Calculated properties

Formula, System, Functional, Remark, Standard free energy change ΔG° at 25 °C [kJ mol⁻¹]
"aqueous conversion of [Au(C3H2O4)(OH)(H2O)] (square planar, singlet, ligand bound by 2 carboxyl O) to [Au(C3H3O4)(OH)2(H2O)] (square planar, singlet, ligand bound by 1 carboxyl O, protonated at carboxyl O)", "balanced by liquid water; ligand, in any protonation state: malonate", r2SCAN-D4/SMD//B3LYP-D4 with no outer waters, not checked against measurements, 4.4
"aqueous conversion of [Co(NH3)4(H2O)2]²⁺ (octahedral, quartet) to [Co(NH3)4(H2O)2]²⁺ (octahedral, doublet)", -, ωB97M-V/SMD//B3LYP-D4 with 12 explicit outer waters and a learned potential's vibrations, not checked against measurements; unsure by about 10 kJ/mol, 31.0
"aqueous conversion of [WO(C2H3O2)(OH)2(H2O)2] (distorted octahedral, doublet, ligand bound by 1 carboxyl O) to [WO(C2H3O2)(OH)2(H2O)] (trigonal bipyramidal, doublet, ligand bound by 1 carboxyl O)", "balanced by liquid water; ligand, in any protonation state: acetate", ωB97M-V/SMD//B3LYP-D4 with no outer waters, not checked against measurements, 13.8
"aqueous conversion of [ReO3(C2HO4)(H2O)2] (distorted octahedral, singlet, ligand bound by 1 carboxyl O, protonated at carboxyl O) to [ReO2(C2O4)(OH)(H2O)] (octahedral, singlet, ligand bound by 2 carboxyl O)", "balanced by liquid water; ligand, in any protonation state: oxalate", r2SCAN-D4/SMD//B3LYP-D4 with no outer waters, not checked against measurements, 5.4
"aqueous conversion of [Ga(CH2N5)(CH3N5)(OH)2(H2O)] (trigonal bipyramidal, singlet, ligand bound by 2 ring N, protonated at ring N) to [Ga(CH2N5)(CH3N5)(OH)2] (tetrahedral, singlet, ligand bound by 2 ring N, protonated at ring N)", "balanced by liquid water; ligand, in any protonation state: 5-aminotetrazolate", ωB97M-V/SMD//B3LYP-D4 with no outer waters, not checked against measurements, -7.1
"the aqueous conversion of [HgBr(H2O)4]⁺ (distorted square pyramidal, singlet) to [HgBr(H2O)3]⁺ (tetrahedral, singlet)", balanced by liquid water, LC-ωPBE-D3(BJ)/SMD//B3LYP-D4 with no outer waters, not checked against measurements, -1.6
"the aqueous conversion of [Mg(C10H12N2O8)(H2O)]²⁻ (distorted octahedral, singlet, ligand bound by 2 amine N and 3 carboxyl O) to [Mg(C10H12N2O8)]²⁻ (octahedral, singlet, ligand bound by 2 amine N and 4 carboxyl O)", "balanced by liquid water; ligand, in any protonation state: ethylenediaminetetraacetate", ωB97M-V/SMD//B3LYP-D4 with no outer waters, not checked against measurements, -15.2
"aqueous conversion of [Zn(C5H7NO4)(H2O)3] (trigonal bipyramidal, singlet, ligand bound by 1 amine N and 1 carboxyl O) to [Zn(C5H7NO4)(H2O)2] (trigonal bipyramidal, singlet, ligand bound by 1 amine N and 2 carboxyl O)", "balanced by liquid water; ligand, in any protonation state: L-glutamate", ωB97M-V/SMD//B3LYP-D4 with no outer waters, not checked against measurements, -15.8
"aqueous conversion of [Ce(C3H5O3)(H2O)7]²⁺ (tricapped trigonal prismatic, doublet, ligand bound by 1 alcohol OH and 1 carboxyl O, protonated at coordinated alcohol O) to [Ce(C3H5O3)(H2O)7]²⁺ (square antiprismatic, doublet, ligand bound by 1 carboxyl O, protonated at alcohol O)", "ligand, in any protonation state: L-lactate", PBE0-D3(BJ)/SMD//B3LYP-D4 with no outer waters, not checked against measurements, 1.3
"aqueous conversion of [Ti(H3SiO4)2(OH)3(H2O)]⁻ (octahedral, singlet, ligand bound by 2 O, protonated at O ×6) to [TiO(H3SiO4)2(OH)]⁻ (tetrahedral, singlet, ligand bound by 2 O, protonated at O ×6)", "balanced by liquid water; ligand, in any protonation state: silicate", ωB97M-V/SMD//B3LYP-D4 with 12 explicit outer waters and a learned potential's vibrations, not checked against measurements; unsure by about 10 kJ/mol, 2.0
"aqueous conversion of [Y(C3H3O4)(H2O)7]²⁺ (square antiprismatic, singlet, ligand bound by 1 carboxyl O, protonated at carboxyl O) to [Y(C3H3O4)(H2O)8]²⁺ (tricapped trigonal prismatic, singlet, ligand bound by 1 carboxyl O, protonated at carboxyl O)", "balanced by liquid water; ligand, in any protonation state: malonate", ωB97M-V/SMD//B3LYP-D4 with 12 explicit outer waters and a learned potential's vibrations, not checked against measurements; unsure by about 10 kJ/mol, 47.0
"aqueous conversion of [TaO(HPO4)(OH)3(H2O)]²⁻ (distorted octahedral, singlet, ligand bound by 1 phosphoryl O, protonated at phosphoryl O) to [TaO(PO4)(OH)2(H2O)]²⁻ (octahedral, singlet, ligand bound by 2 phosphoryl O)", "balanced by liquid water; ligand, in any protonation state: phosphate", PBE0-D3(BJ)/SMD//B3LYP-D4 with no outer waters, not checked against measurements, 5.7